Simulation summary

According to DFT (r2SCAN), a Zn atom (bonded to 4 O; 3.71 Å from the defect) at an O vacancy (charge 0; the missing O was bonded to 3 In and 1 Zn; nearest metals In at 1.5 Å, In at 2.0 Å, In at 2.4 Å, Zn at 2.5 Å and Zn at 3.1 Å) in amorphous form of InGaZnO$_{4}$ (remark: such values missed their lab check; a learned potential made the glass) has a nuclear quadrupole coupling constant C_Q of ⁶⁷Zn of 21.2 MHz and an asymmetry parameter η of the electric field gradient tensor of 0.57.